Computed values

r²SCAN run on CrLi3H2O2 (space group Cmmm) finished: mean Bader effective charge QB of Li = 0.89 e, mean Bader effective charge QB of Cr = 1.63 e, mean Bader effective charge QB of O = -1.45 e, mean Bader effective charge QB of H = -0.69 e
HSE06 run on C2H2BNF4 (space group P2_1) finished: computed Eg^dir = 7.97 eV, computed SOC-corrected band gap = 7.92 eV
r²SCAN run on PtPd2Co4 (space group Cmmm) finished: saturation magnetisation μ_0M_s = 1.11 T, DOS spin polarization at EF = -60 %
r²SCAN+rVV10 run on Na2PtBr5 (space group Cmcm) finished: NN Pt–Br separation = 2.44 Å, NN Na–Br separation = 2.82 Å
r²SCAN run on Mo4Ta5 (space group P-3m1) finished: interband ε2 at 0.5 eV = 88, interband ε2 at 0.75 eV = 39, interband ε2 at 1 eV = 26, interband ε2 at 1.25 eV = 25, interband ε2 at 1.5 eV = 23, interband ε2 at 2 eV = 22
r²SCAN+U run on CrSb3(PO4)6 (space group R3) finished: formation energy = -2.2 eV atom⁻¹
r²SCAN run on Sc6Zn5Sn (space group Cmmm) finished: lightness (L*) = 77, a* = 2, b* = 4, chroma C* = 5
r²SCAN+rVV10 run on CsNaCuAs (space group P21/m) finished: E above hull = 24 meV atom⁻¹, cohesive energy = 2.70 eV atom⁻¹, density ρ = 4.19 g/cc
HSE06 run on Pt4Y3Ba8O18 (space group Pm-3m) finished: magnitude of the largest Pt magnetic moment within atomic spheres = 0.15 Bohr magnetons
r²SCAN run on Ir2ZnS4 (space group Fd-3m), recoil-free γ-ray resonance absorption by iridium-193 finished: isomeric shift of iridium referred to Ir metal = -0.56 mm/s
r²SCAN with spin–orbit coupling run on La3AsO3 (space group R-3) finished: band gap Eg including spin-orbit coupling (r2SCAN) = 0.79 eV
r²SCAN+rVV10 run on C9H18B10 (space group P-1) finished: electron effective mass = 14.00 mₑ
r²SCAN+rVV10 run on MgSrN (space group Cmcm) finished: NN Mg–N separation = 2.14 Å, NN Sr–N separation = 2.52 Å
HSE06 run on MnFe3(PO4)4 (space group Pc) finished: magnitude of the largest Fe magnetic moment within atomic spheres = 4.01 Bohr magnetons, magnitude of the largest Mn magnetic moment within atomic spheres = 3.29 Bohr magnetons
r²SCAN run on V6SiP (space group Pm-3) finished: mean Bader effective charge QB of V = 0.52 e, mean Bader effective charge QB of Si = -1.48 e, mean Bader effective charge QB of P = -1.66 e
r²SCAN+U run on VO2(M2) (space group C2/m) finished: m*h,b = 1.7 mₑ, hole effective mass mh* at 42° from [001] = 3.3 mₑ, hole effective mass at 42 degrees from the direction perpendicular to the bc plane = 9.8 mₑ